DFT results

Formula; Theory; Remark; Result
reaction AlH(CH3)2Cl* + Cu* → AlH(CH3)Cl* + Cu(CH3)* on Al/Cu-terminated η2-CuAl(001) (axes b < c < a); rev-vdW-DF2; "this method missed its lab check; the saddle is only one stage's, and another may be higher; DFT didn't follow the whole path"; activation barrier from reactants adsorbed at infinite separation 0.76 eV
the gas-phase ligand exchange Ni(CH2CHCH2)Cp + SiCl4 → NiCpCl + SiCl3CH2CHCH2; transition-state theory with Eckart tunneling on ωB97M-V//ωB97X-D3(BJ); "not checked against measurements; needs a change of spin, so may be far slower; another path, which needs no crossing of spins, may set the rate"; "log10 of the reactive fraction of collisions (spin-triplet route, 100 °C, infinite-pressure limit) -20.7; log10 of the reactive fraction of collisions (spin-triplet route, 200 °C, infinite-pressure limit) -17.4; log10 of the reactive fraction of collisions (spin-triplet route, 300 °C, infinite-pressure limit) -15.2; log10 of the reactive fraction of collisions (spin-triplet route, 400 °C, infinite-pressure limit) -13.7"